formula; space group; functional; remark; B_0 [GPa]; experiment
rhombohedral YBiGa₂O₆ (yttrium bismuth gallium oxide); R3; MACE-MPA-0 (machine-learned potential); -; 123; -
vacancy-ordered double perovskite rubidium hexachlorostannate(IV); Fm3̄m; SevenNet-0 (machine-learned potential); -; 7; -
hexagonal C2 Si1 Ta1; P6₃mc; GGA-PBEsol; -; 210; -
Sn3Ge3N8; P-6; GGA-PBE; -; 101; -
tetragonal K₅Ca₂P₃ (potassium calcium phosphide); I4/mmm; MACE-MPA-0+D3(BJ) (machine-learned potential); -; 27; -
tetragonal Mg3 O5 Si1; P4/nmm; SevenNet-l3i5 (machine-learned potential); -; 136; -
Cd3HgS4; P-43m; Stillinger-Weber (force field); -; 63; -
Cd3ZnTe3Se; R3m; PET-OMAD-S (machine-learned potential); -; 44; -
trigonal Ba₃ZrSn₂O₉ (barium zirconium tin oxide); P3̄m1; rigid-ion Morse (force field); -; 161; -
Ni2PAsS2; P21; PET-OMat-S (machine-learned potential); -; 106; -
orthorhombic C1 Ge1 Pb1 Si1; I2₁2₁2₁; MACE-MPA-0 (machine-learned potential); -; 68; -
monoclinic magnesium metagermanate (MgGeO₃); C2/m; MACE-MPA-0+D3(BJ) (machine-learned potential); -; 142; MgGeO3 (ilmenite, R-3): bulk modulus 195 GPa (powder, isothermal, diamond anvil cell XRD)
cubic Na-In compound Na₃In; Fm3̄m; DFT-LDA; -; 17; -
trigonal Al5 As3 Ga1 P3; P3m1; PET-OMAD-S (machine-learned potential); -; 75; -
orthorhombic Ca3 Ge1 O1; Imma; GGA-PBEsol; -; 62; -
In2Sc3AlN6; Cm; PET-OMat-S (machine-learned potential); -; 180; -
monoclinic S1 Se3 Ta3; Cm; MACE-MPA-0 (machine-learned potential); -; 108; -
MnCoBiSb3; Pm; SevenNet-l3i5 (machine-learned potential); -; 65; -
In2B2AsP3; Fmm2; MACE-MPA-0 (machine-learned potential); doubtful: it relaxed to a cell whose proportions differ from the given one's by over 8%; 74; -
monoclinic Hf1 Mo1 Si8 Ti1 Zr1; P2; SevenNet-0 (machine-learned potential); -; 147; -
trigonal Mg4 N8 Si1 Sn3; P3m1; GGA-PBE; -; 121; -
monoclinic Cd6 S5 Se1; Cm; Stillinger-Weber (force field); -; 60; -
cubic ordered GaSb₀.₇₅As₀.₂₅; P4̄3m; PET-OMat-S (machine-learned potential); -; 47; -
elemental silicon (Si); -; GGA-PBEsol; -; 94; bulk modulus 99 GPa (experimental reference value)
tetragonal Hf-Zr-Au-In compound Hf₃ZrAu₆In₆; I4̄2m; PET-MAD-S 1.6 (machine-learned potential); -; 106; -
monoclinic Mn-Co-Pt-Ni compound Mn₃CoPt₂Ni₂; C2/m; SevenNet-0 (machine-learned potential); doubtful: it relaxed to a cell whose proportions differ from the given one's by over 8%; 140; -
rhombohedral Y₃Sc₄N₇ (yttrium scandium nitride); R3m; MACE-MPA-0 (machine-learned potential); -; 186; -
CdHgZn2Se4; Pm; Stillinger-Weber (force field); -; 60; -
cubic ordered Ba₀.₅Sr₀.₅; Pm3̄m; PET-MAD-S 1.6 (machine-learned potential); -; 7; -
triclinic As1 Ca8 I4 P2 Sb1; P1̄; PET-OMat-S (machine-learned potential); -; 29; -
hexagonal Co-Cu compound CoCu; P6̄m2; MEAM (force field); -; 197; -
Cd2MgZn3O6; Cm; MACE-MPA-0 (machine-learned potential); -; 107; -